{"compound": "Sn-doped CaTiO3 perovskite (5 Sn replacing Ti per 8 f.u.)", "system": "one quasi-random cell, stress-free, space group P1, pseudocubic axes a ≤ b ≤ c, single domain at 0 K and fixed strain", "method": "DFT (LDA)", "remark": "not checked against measurements; seems to include a switch that may be irreversible; the cell is polar, so this may be a frozen ferroelectric's response; r2SCAN+rVV10 overestimates undoped CaTiO3's permittivity", "permittivity between fields of ±1 MV/cm (along a)": 80.5, "polarization induced by 1 MV/cm (along a, in the stiffer sense) [μC/cm²]": 3.24, "energy density stored at 1 MV/cm (along a, in the stiffer sense) [J/cm³]": 1.53, "polarization induced by 1 MV/cm (along a, in the softer sense) [μC/cm²]": 10.84, "energy density stored at 1 MV/cm (along a, in the softer sense) [J/cm³]": 4.75}
{"compound": "TiO2:Y,Sb (rutile, 1 Y_Ti + 1 Sb_Ti in 8 f.u.)", "system": "lowest arrangement found, stress-free, space group C2/m, the ideal rutile cell's axes a ≤ b, single domain at 0 K and fixed strain", "method": "DFT-PBEsol", "remark": "the same calculation in r2SCAN+rVV10 missed its lab check; functionals disagree on whether it's polar; undoped rutile TiO2 comes out much too soft", "permittivity between fields of ±1 MV/cm (along c)": 151, "polarization induced by 1 MV/cm (along c) [μC/cm²]": 13.26, "energy density stored at 1 MV/cm (along c) [J/cm³]": 5.99}
{"compound": "a (001) superlattice of rutile TiO2 and SiO2", "system": "1 and 3 cation planes in turn, stress-free, space group Cmmm, the ideal rutile cell's axes a ≤ b, single domain at 0 K and fixed strain", "method": "r²SCAN+rVV10 with PBEsol's Born charges and ε∞", "remark": "this method missed its lab check; undoped rutile TiO2 comes out much too soft", "permittivity between fields of ±1 MV/cm (normal to the layers)": 16.1, "polarization induced by 1 MV/cm (normal to the layers) [μC/cm²]": 1.33, "energy density stored at 1 MV/cm (normal to the layers) [J/cm³]": 0.67}
{"compound": "perovskite BaZrO3", "system": "stress-free, space group I4/mcm, pseudocubic axes a ≤ b ≤ c, single domain at 0 K and fixed strain", "method": "DFT-PBEsol", "remark": "not checked against measurements; its symmetry isn't settled", "permittivity between fields of ±1 MV/cm (along a)": 57.2, "polarization induced by 1 MV/cm (along a) [μC/cm²]": 4.97, "energy density stored at 1 MV/cm (along a) [J/cm³]": 2.47}
{"compound": "Ge-substituted rutile TiO2 (1 Ge_Ti per 8-f.u. cell)", "system": "(101) film clamped to the lattice of RuO2, space group P-1, the ideal rutile cell's axes, single domain at 0 K and fixed strain", "method": "DFT-PBEsol", "remark": "the same calculation in r2SCAN+rVV10 missed its lab check; undoped rutile TiO2 comes out much too soft", "permittivity between fields of ±1 MV/cm (normal to the film)": 159, "polarization induced by 1 MV/cm (normal to the film) [μC/cm²]": 13.99, "energy density stored at 1 MV/cm (normal to the film) [J/cm³]": 6.68}
{"compound": "rutile phase of TiO2", "system": "(110) film strained 25% of the way to the lattice of MoO2, space group Imma, the ideal rutile cell's axes a ≤ b, single domain at 0 K and fixed strain", "method": "r²SCAN+rVV10 with PBEsol's Born charges and ε∞", "remark": "this method missed its lab check; undoped rutile TiO2 comes out much too soft", "permittivity between fields of ±1 MV/cm (normal to the film)": 133, "polarization induced by 1 MV/cm (normal to the film) [μC/cm²]": 11.72, "energy density stored at 1 MV/cm (normal to the film) [J/cm³]": 5.57}
{"compound": "rock-salt MgO with 1 Be for Mg in 16 formula units", "system": "(001) film clamped to the lattice of TiN, space group Cm, pseudocubic axes a ≤ b, single domain at 0 K and fixed strain", "method": "DFT (LDA)", "remark": "not checked against measurements; r2SCAN+rVV10 misses the rise in permittivity seen in real (Be,Mg)O films", "permittivity between fields of ±1 MV/cm (normal to the film)": 9.51, "polarization induced by 1 MV/cm (normal to the film, in the stiffer sense) [μC/cm²]": 0.75, "energy density stored at 1 MV/cm (normal to the film, in the stiffer sense) [J/cm³]": 0.37}
{"compound": "rutile TiO2 with 1 Al for Ti and 1 F for O in 8 formula units", "system": "lowest arrangement found, (101) film clamped to the lattice of MoO2, space group P1, the ideal rutile cell's axes, single domain at 0 K and fixed strain", "method": "DFT (LDA)", "remark": "the same calculation in r2SCAN+rVV10 missed its lab check; functionals disagree on how polar it is; for one orientation of the dopants; the cell is polar, so this may be a frozen ferroelectric's response; undoped rutile TiO2 comes out much too soft", "permittivity between fields of ±1 MV/cm (normal to the film)": 122, "polarization induced by 1 MV/cm (normal to the film, in the stiffer sense) [μC/cm²]": 8.98, "energy density stored at 1 MV/cm (normal to the film, in the stiffer sense) [J/cm³]": 4.00}
{"compound": "anatase TiO2 supercell of 8 formula units with 2 Al and 1 Mo substituting for Ti", "system": "lowest arrangement found, stress-free, space group Cm, the ideal anatase cell's axes a ≤ b, single domain at 0 K and fixed strain", "method": "DFT (LDA)", "remark": "the same calculation in r2SCAN+rVV10 missed its lab check", "permittivity between fields of ±1 MV/cm (along b)": 34.5, "polarization induced by 1 MV/cm (along b, in the stiffer sense) [μC/cm²]": 2.96, "energy density stored at 1 MV/cm (along b, in the stiffer sense) [J/cm³]": 1.47, "polarization induced by 1 MV/cm (along b, in the softer sense) [μC/cm²]": 2.97, "energy density stored at 1 MV/cm (along b, in the softer sense) [J/cm³]": 1.48}
{"compound": "TiO2 in the rutile structure with Er on 1 of the Ti sites and F on 1 of the O sites in 8 formula units", "system": "lowest arrangement found, stress-free, space group Cm, the ideal rutile cell's axes a ≤ b, single domain at 0 K and fixed strain", "method": "DFT-PBEsol", "remark": "the same calculation in r2SCAN+rVV10 missed its lab check; undoped rutile TiO2 comes out much too soft", "permittivity between fields of ±1 MV/cm (along b)": 74.5, "polarization induced by 1 MV/cm (along b, in the stiffer sense) [μC/cm²]": 6.40, "energy density stored at 1 MV/cm (along b, in the stiffer sense) [J/cm³]": 3.15, "polarization induced by 1 MV/cm (along b, in the softer sense) [μC/cm²]": 6.61, "energy density stored at 1 MV/cm (along b, in the softer sense) [J/cm³]": 3.29}
{"compound": "Ga-doped SrTiO3 perovskite with 1 Ga on Ti sites and 1 interstitial hydrogen per 4 f.u.", "system": "lowest arrangement found, stress-free, space group Pm, pseudocubic axes a ≤ b ≤ c, single domain at 0 K and fixed strain", "method": "DFT-PBEsol", "remark": "the same calculation in r2SCAN+rVV10 missed its lab check; the cell is polar, so this may be a frozen ferroelectric's response; omits the quantum motion that keeps real SrTiO3 non-polar", "permittivity between fields of ±1 MV/cm (along b)": 116, "polarization induced by 1 MV/cm (along b) [μC/cm²]": 10.14, "energy density stored at 1 MV/cm (along b) [J/cm³]": 3.61}
{"compound": "perovskite SrTiO3:Sc,Ta (1 Sc_Ti + 1 Ta_Ti per 4 f.u.)", "system": "lowest arrangement found, stress-free, space group P1, pseudocubic axes a ≤ b ≤ c, single domain at 0 K and fixed strain", "method": "DFT-PBEsol", "remark": "the same calculation in r2SCAN+rVV10 missed its lab check; functionals disagree on how polar it is; seems to include a switch that may be irreversible; the cell is polar, so this may be a frozen ferroelectric's response; omits the quantum motion that keeps real SrTiO3 non-polar", "permittivity between fields of ±1 MV/cm (along b)": 180, "polarization induced by 1 MV/cm (along b, in the stiffer sense) [μC/cm²]": 5.37, "energy density stored at 1 MV/cm (along b, in the stiffer sense) [J/cm³]": 2.47, "polarization induced by 1 MV/cm (along b, in the softer sense) [μC/cm²]": 26.36, "energy density stored at 1 MV/cm (along b, in the softer sense) [J/cm³]": 3.58}